{"compound": "Ge(100)-(2×1):H with H–Ge–Ge–H dimers", "system": "surface Ge atom (bonded to 3 Ge, and to Ta of the adsorbate; 0.3 Å above the adsorbate-free surface's top heavy atom) beside the adsorbed product of the step Ge-H* + Ta(NMe2)5 → Ge-Ta(NMe2)4* + HNMe2, areal coverage of 0.78 per square nanometer", "method": "HSE06 ΔSCF on r2SCAN+rVV10 geometries", "remark": "its lab check passed, but had no case like this; a 3p hole stands in for the 3d one; the product may have lower forms", "core-level Ge 3d5/2 binding energy (from the vacuum level of the adsorbate-free surface, calibrated to one measured line) [eV]": 33.32, "core-level Ge 3d5/2 binding-energy shift (relative to the substrate's own line) [eV]": -0.38}